Computed values

r²SCAN gives migration of the H interstitial in ferroelectric orthorhombic HfO2 (path: the lowest for long-range travel along one line, charge +1) (remark: not checked against measurements) an Em of 0.82 eV. r²SCAN gives an Al monovacancy (VAl) in Al3Ta (I4/mmm, tetragonal) (TiAl3 prototype, Pearson symbol tI8) (remark: this method missed its lab check on diffusion in compounds) a migration barrier perpendicular to the c axis of 1.19 eV, a sum of defect formation energy and basal-plane migration barrier, stoichiometric crystal at 300 °C of 2.87 eV, a migration energy in the basal plane, referenced to the lowest-energy metastable state on the migration path of 0.67 eV, a c-axis migration barrier of 1.37 eV and a defect formation energy plus migration barrier along the c axis, stoichiometric crystal at 300 °C of 3.05 eV. PBEsol gives diffusion of the Ni self-interstitial along the Σ3 (111)[1-10] symmetric tilt grain boundary in fluorite NiSi2 (remark: not checked against measurements) a migration energy barrier in the [1-10] direction of 0.68 eV and a migration energy barrier in the [11-2] direction of 0.68 eV. RPBE gives the Si adatom on Si/Zr-terminated CrB-type ZrSi(001) (ideal cut) (remark: the same calculation in r2SCAN missed its lab check on pure metals' adatoms; this ideal face wouldn't be stable in equilibrium) an activation energy for migration along [100] of 1.09 eV and a migration energy barrier transverse to [100] of 1.93 eV. PBEsol predicts that migration of the Au interstitial in monoclinic Ga2O3 (path: the lowest for long-range travel along one line, charge +1) (remark: not checked against measurements) has an Em of 0.68 eV, a migration volume ΔVm = ∂Em/∂P of 0.4 Å³, a dE_m/dε for in-plane biaxial strain, (001) plane (ε > 0 in tension) of 14 meV/% and a strain coefficient of the migration energy under uniaxial tension along [100] of -19 meV/%. PBEsol gives vacancy-mediated Ni diffusion on the Rh sublattice in Rh (path: the lowest for long-range travel) an Em of 1.71 eV. HSE06 predicts that migration of the Au interstitial in monoclinic ZrO2 (path: the lowest for long-range travel within one plane, charge +3) (remark: not checked against measurements) has an Em of 3.68 eV. RPBE gives the Ti adatom on Si-terminated C54 TiSi2(111) (top atoms shifted to the lowest form found in the cut's own cell, with a the shortest axis and c the longest) (remark: the same calculation in r2SCAN missed its lab check on pure metals' adatoms; a lower path may exist; the path runs obliquely to this direction) an activation energy for migration along [-110] of 1.55 eV, a ΔEf + ΔEm for diffusive transport along [-110], stoichiometric crystal at 300 °C of 2.27 eV, a migration energy barrier transverse to [-110] of 1.55 eV and an Arrhenius activation energy for diffusion (formation + migration) at right angles to [-110], stoichiometric material at 300 °C of 2.27 eV. optB86b-vdW on r²SCAN geometries predicts that migration of the Cu interstitial in V2AlC (P6_3/mmc, hexagonal) (remark: not checked against measurements) has a barrier to migration parallel to the (001) plane of 0.68 eV, an upper limit on the migration energy for diffusion in all three dimensions of 7.03 eV and a solution energy at the highest saddle point, relative to bulk Cu of 2.69 eV. PBEsol predicts that paired Mo and Si vacancies in Mo3Si (Pm-3n, cubic) (remark: the same calculation in r2SCAN missed its lab check on diffusion in compounds) has an Em of 1.80 eV, an Ea of diffusion including the defect formation energy, stoichiometric compound at 300 °C of 7.08 eV and a migration barrier relative to the lowest metastable state along the path of 1.69 eV. r²SCAN predicts that diffusion of the pair of substitutional Ge and a vacancy on Si sites along the Σ5 (210)[001] symmetric tilt grain boundary in diamond-cubic Si (charge state q = 0) (remark: not checked against measurements) has a migration energy barrier in the [001] direction of 2.14 eV, a migration energy barrier in the [1-20] direction of 2.18 eV, a lowest-direction migration energy relative to bulk of 1.63 eV and a migration barrier in the easiest direction minus the bulk's, plus the segregation energy of -0.24 eV. PBEsol gives migration of the Ca interstitial in 3C-SiC (F-43m, cubic) (path: the lowest for long-range travel, charge +2) (remark: not checked against measurements) an Em of 1.30 eV. r²SCAN predicts that silicon-on-palladium-site plus palladium monovacancy pair in Pd2Si (P-62m, hexagonal) (remark: this method missed its lab check on diffusion in compounds; its lowest form is 2 × Pd vacancy plus Si interstitial; a lower path may exist; the crystal distorts easily, so it may depend on the cell) has a migration barrier perpendicular to the c axis of 1.00 eV, a migration energy in the basal plane, referenced to the lowest-energy metastable state on the migration path of 0.90 eV and an energy of the saddle point for in-plane (basal) diffusion above the unreconstructed defect configuration of 0.55 eV. RPBE predicts that diffusion of the interstitial N along the Σ3 (112)[1-10] symmetric tilt grain boundary in CsCl-type IrAl (remark: not checked against measurements) has a migration energy barrier in the [1-10] direction of 1.19 eV, a migration energy barrier in the [11-1] direction of 1.70 eV, a lowest-direction migration energy relative to bulk of 0.75 eV and a migration barrier in the easiest direction minus the bulk's, plus the segregation energy of -1.08 eV. PBEsol gives the self-adatom on the (110) surface of face-centered cubic aluminum (bulk-terminated surface) (remark: the same calculation in r2SCAN missed its lab check; this ideal face wouldn't be stable in equilibrium) an activation energy for migration along [-110] of 0.47 eV and a migration energy barrier transverse to [-110] of 0.52 eV. HSE06 on r²SCAN geometries predicts that vacancy-assisted Co migration in TiC (Fm-3m, cubic) (substituting for Ti, as a complex with a vacant Ti site) (remark: not checked against measurements; an upper bound; a lower path may be missing; a hybrid on so coarse a k-mesh is unreliable in a metal; activation energies built on it missed their lab check) has a barrier to long-range 3D migration of 6.03 eV.